First-principles data

| Formula | System | Method | Largest Si-H bond length inside the adsorbate [angstrom] |
|---|---|---|---|
| SiH4 adsorbed on Si-terminated PtSi(011) (axes b < a < c) precovered with 3.8 CH3 per nm² | 1.58 nm² surface supercell | rev-vdW-DF2 | 1.50 |